DFT results

6-layer WS2 with the layer registry AbA/BcB/CaC/BcB/AbA/BcB, registry given bottom first, anions in caps by r2SCAN+rVV10 (remark: not checked against measurements) → mean electrostatic potential at layer 5's atoms minus layer 4's (from the bottom) 54.5 mV, electron transfer upward from layer 4 to layer 5 -1.72 ×10¹² cm⁻², mean electrostatic potential at layer 6's atoms minus layer 5's (from the bottom) -60.4 mV, electron transfer upward from layer 5 to layer 6 1.72 ×10¹² cm⁻²